DFT results

formula & symmetry & case & method & remark & result \\
\hline
TiNiRhPt intermetallic & No. 47 & - & r2SCAN & - & electric field gradient V$_{zz}$ at Pt 11.9 ×10²¹ V/m²; (V$_{xx}$ − V$_{yy}$)/V$_{zz}$ at the Pt site 0.57 \\
rubidium silver gold arsenide (Rb$_{4}$AgAuAs$_{2}$) & No. 12 & 197Au Mössbauer spectrum & r2SCAN+rVV10 & - & Au Mössbauer ΔE$_{Q}$ -5.46 mm/s; electric field gradient V$_{zz}$ at Au -51.4 ×10²¹ V/m²; (V$_{xx}$ − V$_{yy}$)/V$_{zz}$ at the Au site 0.10 \\
K$_{2}$N$_{2}$F & No. 12 & - & r2SCAN & - & formation enthalpy -1.26 eV atom⁻¹ \\
PdTe$_{2}$(0001)/IrGe$_{4}$(0001) interface & - & - & r2SCAN+rVV10 & - & work of separation 1.08 J m⁻²; contact potential difference Φ(film) − Φ(substrate) 0.28 eV \\
GaInO$_{3}$ II & - & - & r2SCAN & - & linear thermal expansion coefficient α$_{a}$ at 300 K 7.7 ppm/K; α$_{b}$ (300 K) 7.7 ppm/K; c-axis CTE at 300 K 1.5 ppm/K \\
Zr$_{2}$Mn$_{3}$Ni intermetallic & No. 166 & - & r2SCAN + spin-orbit coupling & - & m$_{orb}$(Zr) for M ∥ c -0.021 μ_B; m$_{orb}$(Mn) for M ∥ c 0.006 μ_B; zirconium orbital moment m$_{orb}$ for S ∥ a -0.026 μ_B; manganese orbital moment m$_{orb}$ for S ∥ a 0.007 μ_B \\
wurtzite-stannite CZGS & - & $\mathrm{V_{Ge}}$[0] center, germanium chemical potential at its upper limit & r2SCAN & ends as Cu on Ge's site beside a vacancy of Cu & formation energy 2.08 eV \\
cesium rubidium ruthenium chloride (Cs$_{2}$RbRuCl$_{6}$) & No. 225 & - & r2SCAN+rVV10 & - & average Bader volume of Cs 40.6 Å^3; average Bader volume of Rb 24.6 Å^3; average Bader volume of Ru 13.2 Å^3; average Bader volume of Cl 32.1 Å^3 \\
C$_{20}$H$_{20}$CoN$_{6}$O$_{10}$ & No. 2 & - & r2SCAN+rVV10 shifted to the HSE06 gap & - & photon energy at which the direct absorption coefficient reaches 10 μm⁻¹ 4.80 eV \\
layered hexagonal MoMgN$_{2}$ & - & $\mathrm{O_{N}}$ center, in the growth environment that most promotes this defect & r2SCAN with HSE06 band edges & further charges may be stable & formation energy at the VBM for charge state +1 0.77 eV \\
Li4Sc3PaS8 & R-3m & - & r2SCAN & - & average Bader volume of Li 3.8 Å^3; average Bader volume of Sc 10.4 Å^3; average Bader volume of Pa 19.5 Å^3; average Bader volume of S 29.2 Å^3 \\
Ni2GaO2(BO3) & Pbam & - & r2SCAN+U & - & AFM–PM transition temperature T$_{N}$ 27 K; molecular-field ordering temperature 45 K; paramagnetic Curie–Weiss temperature 0.022 K \\
zirconium manganese arsenide (ZrMnAs$_{2}$) & No. 129 & - & r2SCAN + spin-orbit coupling & - & magnetic anisotropy energy density -0.20 MJ/m³; magnetocrystalline anisotropy (MCA) -0.087 meV per magnetic atom \\
barium tin oxide (Ba$_{2}$Sn$_{3}$O$_{8}$) & No. 12 & $\mathrm{Ba_{i}}$ center, in the growth environment that most promotes this defect & r2SCAN with HSE06 band edges & further charges may be stable & midgap formation energy 2.01 eV \\
calcium thiocyanate & No. 15 & calculated at 300 K & r2SCAN & - & median phonon MFP for thermal transport 8.0 nm \\
GeSb$_{2}$Se$_{4}$ & No. 166 & holes & r2SCAN + spin-orbit coupling & The undoped crystal's own electrons and holes change the coefficient by 10 μV/K or more up to 10¹⁹ per cm³ at 600 K and up to 10¹⁹ at 900 K, and the second set's often at heavier doping and lower temperature too. Those values hang on the gap, and on giving electrons and holes the same relaxation time. r2SCAN usually makes a gap too narrow. HSE06 gives these bands a gap of 0.30 eV & peak relaxation-time-normalized power factor at 900 K 86 ×10¹⁰ W/(m K² s) \\
niobium iridium phosphide (NbIrP) & No. 189 & - & r2SCAN & - & electric field gradient V$_{zz}$ at Ir -14.3 ×10²¹ V/m²; (V$_{xx}$ − V$_{yy}$)/V$_{zz}$ at the Ir site 0.21 \\
SrZr$_{4}$As$_{6}$O$_{24}$ & No. 148 & electrons & HSE06 + spin-orbit coupling & - & peak relaxation-time-normalized power factor at 300 K 7.1 ×10¹⁰ W/(m K² s); peak relaxation-time-normalized power factor at 600 K 9.0 ×10¹⁰ W/(m K² s); peak relaxation-time-normalized power factor at 900 K 11 ×10¹⁰ W/(m K² s) \\
Bi6SeO12 & R-3 & interstitial O & r2SCAN with HSE06 band edges & - & classical barrier height E$_{b}$ for radiationless electron capture at defect charge 0 0.30 eV \\
Nb(110)/Y$_{3}$Al$_{5}$O$_{12}$(110) interface & - & - & r2SCAN+rVV10 & - & interfacial dipole shift 1.54 eV \\
PbI$_{2}$(0001) [4H polytype]/SrBi$_{2}$Ta$_{2}$O$_{9}$(100) interface & - & - & r2SCAN+rVV10 & - & shortest interatomic distance across the interface 3.34 Å \\
Nb2O5 & P1 & O vacancy, site 1a at 0.86 0.31 0.41 & r2SCAN with HSE06 band edges & further charges may be stable & charge-state transition level (2+/+) under the CBM 0.69 eV \\
Ta2Nb3Au & P4/mmm & - & r2SCAN & - & electric field gradient V$_{zz}$ at Au -13.6 ×10²¹ V/m²; (V$_{xx}$ − V$_{yy}$)/V$_{zz}$ at the Au site 0.00 \\
LiBaFeF6 & P312 & - & r2SCAN + spin-orbit coupling & - & magnetic anisotropy energy density 0.0099 MJ/m³; magnetocrystalline anisotropy (MCA) 0.0082 meV per magnetic atom \\
Be2PN3 & Cmc21 & interstitial Be & DD-RSH-CAM & further charges may be stable & charge-state transition level (0/2−) referenced to the VBM 6.27 eV; charge-state transition level (0/2−) under the CBM 1.05 eV; charge-state transition level (2−/4−) referenced to the VBM 6.81 eV; charge-state transition level (2−/4−) under the CBM 0.51 eV \\
C$_{14}$H$_{16}$CoO$_{9}$ & No. 2 & - & r2SCAN+rVV10 & - & average volume per atom 8.5 Å3/atom \\
yttrium platinum boride (Y$_{2}$PtB$_{10}$) & No. 55 & - & r2SCAN & - & electric field gradient V$_{zz}$ at Pt -6.57 ×10²¹ V/m²; (V$_{xx}$ − V$_{yy}$)/V$_{zz}$ at the Pt site 0.84 \\
MnFe$_{3}$Rh$_{4}$ intermetallic & No. 123 & - & r2SCAN + spin-orbit coupling & - & m$_{orb}$(Mn) for M ∥ c 0.016 μ_B; m$_{orb}$(Rh) for M ∥ c 0.064 μ_B; manganese orbital moment m$_{orb}$ for S ∥ a 0.016 μ_B; rhodium orbital moment m$_{orb}$ for S ∥ a 0.064 μ_B \\
Ti$_{2}$O$_{9}$P$_{2}$ & No. 2 & - & r2SCAN & - & vibrational contribution to the free energy at 600 K -1 meV/atom \\
SrAu$_{2}$Sn intermetallic & No. 62 & 197Au Mössbauer spectrum & r2SCAN & - & Au Mössbauer ΔE$_{Q}$ -2.91 mm/s; electric field gradient V$_{zz}$ at Au -25.8 ×10²¹ V/m²; (V$_{xx}$ − V$_{yy}$)/V$_{zz}$ at the Au site 0.62 \\
monoclinic aluminium niobate & - & $\mathrm{Cl_{O}}$ center, 4i site, fractional coordinates 0.37, 0, 0.81, growth regime where this defect forms most readily & r2SCAN with HSE06 band edges & further charges may be stable & midgap formation energy 0.21 eV \\
NiCu intermetallic & No. 187 & - & r2SCAN + spin-orbit coupling & - & magnetic anisotropy energy density -0.090 MJ/m³; magnetocrystalline anisotropy (MCA) -0.012 meV per magnetic atom \\